Simulation summary

According to r2SCAN+rVV10, the etch reaction AlF3(s) + 2 CH3COOH(g) → AlF(CH3COO)2(g) + 2 HF(g) of AlF3 in its bulk form in R-3c has an energy change of the overall reaction per etched atom of 2.98 eV.

At the HSE06-D3(BJ)//r2SCAN+rVV10 level, the etch reaction ScF3(s) + en(g) → ScF3(en)(g) (en = ethylenediamine) of ScF3 in its bulk form in Pm-3m (remark: only r2SCAN+rVV10 has a lab check's verdict) shows an energy change of the overall reaction per etched atom of 1.58 eV.

According to HSE06-D3(BJ)//r2SCAN+rVV10, the reaction Zn* + 2 F* + 2 Hacnac(g) → Zn vacancy + Zn(acnac)2(g) + 2 HF(g) (acnac = 4-iminopent-2-en-2-olate) at a top Zn atom (originally bonded to 5 F) on (110)-oriented ZnF2 surface (A = 1.65 nm² per surface cell) (remark: r2SCAN+rVV10 missed its lab check on which materials etch) has an energy change of the overall reaction per etched atom of 2.63 eV.

According to ωB97M-V//r2SCAN+rVV10, the etch reaction LaCl3(s) + 2 CH3COOH(g) → LaCl(CH3COO)2(g) + 2 HCl(g) of LaCl3 in its bulk form in P63/m (remark: only r2SCAN+rVV10 has a lab check's verdict) has an energy change of the overall reaction per etched atom of 3.28 eV.